First-principles data

formula  symmetry  system  theory  formation energy with respect to competing phases (PBEsol) [meV per atom]
Ag5CaP  P4/nmm  compare: mixture  PBEsol against the same mixture  49
IrMo6Si  Pm-3  compare: mixture  PBEsol against the same mixture  26
InCdNi3S2  R-3m  compare: mixture  PBEsol against the same mixture  -17
Be2Cu  Fd-3m  compare: mixture  PBEsol against the same mixture  -29
BeCaGe  P4/nmm  compare: mixture  PBEsol against the same mixture  55
Mo2BC  Cmcm  compare: mixture  PBEsol against the same mixture  52
Al2Zn  Pnma  compare: mixture  PBEsol against the same mixture  30
Ni3Hf3Sb4  I-43d  compare: mixture  PBEsol against the same mixture  -11
KBrO3  R3m  compare: mixture  PBEsol against the same mixture  10
Th3C2As  P-3m1  compare: mixture  PBEsol against the same mixture  6
ScCaNaF6  P3  compare: mixture  PBEsol against the same mixture  37
SnZn3Cu2Pd2  R-3m  compare: mixture  PBEsol against the same mixture  58
NiMo5Ge2  I4/mcm  compare: mixture  PBEsol against the same mixture  81
BaGeB2O6  R-3  compare: mixture  PBEsol against the same mixture  41
Heusler LuCu2In  Fm-3m  compare: mixture  PBEsol against the same mixture  36
LuCu3B2O6  R-3  compare: mixture  PBEsol against the same mixture  175
YLa3I2O12Cl2  P2_12_12  compare: mixture  PBEsol against the same mixture  17
NaLiMg2Cl6  R3  compare: mixture  PBEsol against the same mixture  33
D03 Ni3Sb  -  compare: mixture  PBEsol against the same mixture  23
Be2CuBS4  I-4  compare: mixture  PBEsol against the same mixture  35
Be2SiS4  I-42m  compare: mixture  PBEsol against the same mixture  34
fluorite-type CuAl2  Fm-3m  compare: mixture  PBEsol against the same mixture  -42
BiPd2Y  Fm-3m  compare: mixture  PBEsol against the same mixture  78
InZrSc2  P4/mmm  compare: mixture  PBEsol against the same mixture  32